DFT results

[PBE0-D3(BJ) on r2SCAN+rVV10 geometries] a-SnO2, one H2 molecule, at one cell's bottleneck, in a ring of 4 Sn and 4 O atoms, centred 1.6 Å from the nearest atom of the undisturbed glass, closest contact H to O 1.79 Å (remark: not checked against measurements; a learned potential made the glass; for the intact gas, which may also react with the glass): permeation barrier (highest point on the lowest-barrier path through the glass, relative to the free gas) = 2.93 eV, percolation barrier for diffusion through the glass, measured from the deepest site = 3.11 eV
[PBE0-D3(BJ) on r2SCAN+rVV10 geometries] a-HfAl2O5, one Kr atom (remark: not checked against measurements; a learned potential made the glass; in some cells one of the path's saddles is unconfirmed, so the barrier may be too low, or a lower path may be missing): energy barrier for permeation from the gas phase to the highest saddle point on the most favourable path through the glass, median across 5 simulation cells = 6.44 eV